Calculated properties

With transition-state theory on ωB97M-V//r²SCAN+rVV10, we obtain for the reaction O-H* + Al(iBu)3 → O-Al(iBu)2* + isobutane (Al(iBu)3 = triisobutylaluminium) on methylated amorphous SiO2 as a model for SiOCH, with 2.8 Si–CH3 nm⁻² and 1.4 OH nm⁻² (1.45 nm² slab cell, gas phase at 10 Pa) (remark: not checked against measurements; one patch of a glass that a learned potential made; the slab may have a lower form) an activation energy from the local Arrhenius slope for gaseous product desorption at 250 °C of 0.33 eV and a log10 of the desorption rate constant of the gaseous product in s⁻¹ at 250 °C of 12.3.
Calculations on the reaction N-H* + TiBr4 → N-TiBr3* + HBr on a-Si3N4 slab terminated by NH2 (4.3 nm⁻²) and NH (4.3 nm⁻²) (1.16 nm² slab cell, gas phase at 10 Pa) with transition-state theory on ωB97M-V//r²SCAN+rVV10 (remark: not checked against measurements; its edge-sharing tetrahedra may be unusually reactive; one patch of a glass that a learned potential made; the adsorbed by-product has given its proton to another atom; the slab has a lower form) yield an activation energy from the local Arrhenius slope for gaseous product desorption at 250 °C of 0.44 eV and a log10 of the desorption rate constant of the gaseous product in s⁻¹ at 250 °C of 12.0.